rhombohedral Sc7CoCl12 (space group R-3, No. 148), titanium substitutional on scandium (Ti_Sc) (next to 5 Cl and 1 Co), substitution level 1/14; MACE-MPA-0 (machine-learned potential); substitution energy 1.26 eV
PtN2 (space group Pa-3), Bi substituting for Pt, 1 in 8; DFT-r2SCAN; substitution energy 3.66 eV
tetragonal CuAl7 (space group P4/mmm, No. 123), lithium substitutional on copper (Li_Cu), substitution level 1/4; SOGGA11 (remark: doubtful: it includes the strain energy of another functional's geometry); substitution energy -0.62 eV
tetragonal Mg2Rh5B2Ge (space group P4/mbm, No. 127), gallium substitutional on germanium (Ga_Ge), substitution level 1/4; DFT-r2SCAN; substitution energy -0.38 eV
monoclinic V2O5 (space group C2/m, No. 12), chlorine substitutional on oxygen (Cl_O) (3-fold site), substitution level 1/20; DFT-PBEsol; substitution energy 2.26 eV
rhombohedral Rh3Te8 (space group R-3, No. 148), iodine substitutional on tellurium (I_Te) (4-fold site), substitution level 1/24; OFR2; substitution energy 0.64 eV
monoclinic LiP (space group P21/c, No. 14), magnesium substitutional on lithium (Mg_Li) (9-fold site), substitution level 1/32; DFT-HSE06; substitution energy 1.45 eV
orthorhombic CN (space group Pnnm, No. 58), nickel substitutional on nitrogen (Ni_N), substitution level 1/24; SevenNet-l3i5 (machine-learned potential); substitution energy 4.21 eV
MgLa2Zn4In3 (space group C222), Pb substituting for In (4-fold site), 1 in 9; DFT-r2SCAN; substitution energy 0.21 eV
tetragonal Ta2Nb2Mn (space group I4/mmm, No. 139), tungsten substitutional on tantalum (W_Ta), substitution level 1/10; DFT-r2SCAN; substitution energy 0.32 eV
macedonite (PbTiO3), lutetium substitutional on titanium (Lu_Ti), substitution level 1/8; r²SCAN+rVV10; substitution energy 1.63 eV
Sc4As3Se (space group Cmmm), I substituting for Se, 1 in 4; r²SCAN+D3(BJ)-ATM; substitution energy 2.16 eV
orthorhombic Mg2CuGa8 (space group Cmmm, No. 65), zinc substitutional on gallium (Zn_Ga) (site 2 of 3), substitution level 1/24; DFT-r2SCAN; substitution energy -0.05 eV
rutile-type IrO2, arsenic substitutional on oxygen (As_O), substitution level 1/16; DFT (LDA) (remark: doubtful: it includes the strain energy of another functional's geometry); substitution energy 5.07 eV
tetragonal InSb2O4Br (space group P4/mmm, No. 123), selenium substitutional on bromine (Se_Br), substitution level 1/4; DFT (LDA) (remark: doubtful: it includes the strain energy of another functional's geometry); substitution energy 2.12 eV
monoclinic BaLaSi2 (space group P21/m, No. 11), hafnium substitutional on barium (Hf_Ba), substitution level 1/8; DFT (LDA) (remark: doubtful: it includes the strain energy of another functional's geometry); substitution energy 1.60 eV
cubic NbCr4Ga (space group F-43m, No. 216), silicon substitutional on gallium (Si_Ga), substitution level 1/4; DFT-PBEsol; substitution energy -0.32 eV
cubic TiRhCo4 (space group F-43m, No. 216), magnesium substitutional on titanium (Mg_Ti), substitution level 1/4; DFT-PBEsol (remark: doubtful); substitution energy 1.55 eV
rhombohedral Ta6C3N (space group R3, No. 146), boron substitutional on carbon (B_C) (site 3 of 3), substitution level 1/12; MACE-MPA-0 (machine-learned potential); substitution energy 0.26 eV
hexagonal Mg3BN3 (space group P63/mmc, No. 194), titanium substitutional on magnesium (Ti_Mg) (3-fold site), substitution level 1/24; DFT-r2SCAN (remark: doubtful: the run may have ended in a false, metastable or unconverged electronic or spin state); substitution energy 0.56 eV
Ta6Mo (space group R-3m), Zr substituting for Ta (next to 3 Mo and 11 Ta), 1 in 24; DFT-HSE06; substitution energy 0.63 eV
Ti2Ru3Sb2 (space group R3m), Pb substituting for Sb (11-fold site), 1 in 14; PET-OMAD-S+D3(BJ) (machine-learned potential); substitution energy 1.33 eV
tetragonal Ba2IrO4 (space group I4/mmm, No. 139), aluminum substitutional on iridium (Al_Ir), substitution level 1/5; DFT-r2SCAN; substitution energy -6.26 eV
hexagonal BeLa3AlS7 (space group P63, No. 173), tin substitutional on aluminum (Sn_Al), substitution level 1/4; mBEEF (remark: doubtful: it includes the strain energy of another functional's geometry); substitution energy 3.16 eV